{"formula": "amorphous 68Ta2O5·18Nb2O5·14Al2O3", "xc": "r2SCAN+rVV10", "remark": "a learned potential made the glass", "mean Born charge of Al [e]": 3.38, "mean Born charge of Nb [e]": 5.96, "mean Born charge of O [e]": -2.45, "mean Born charge of Ta [e]": 6.18}